DFT results

Calculations on the gas-phase reaction Ga(SiH3)Cl2 → GaCl2 + SiH3 with r2SCAN-D4//PBE0-D3(BJ) (remark: not checked against measurements) yield a bond dissociation enthalpy at 298 K of 268.2 kJ/mol.

With r2SCAN-D4//PBE0-D3(BJ), we obtain for the gas-phase reaction AgCl(PEt3) → AgCl + PEt3 (remark: not checked against measurements) a bond dissociation enthalpy at 298 K of 208.6 kJ/mol.